Calculated properties

formula & space group & case & functional & total magnetic moment of the cell with one extra O atom relative to the pristine cell [μB] \\
\hline
ordered Zr0.5Ti1.5Ge & I4mm & O in an interstitial position (O_i) & DFT-r2SCAN & 3.03 \\
C3 Hf2 Ti1 & P-3m1 & O in an interstitial position (O_i) & DFT-r2SCAN & 0.00 \\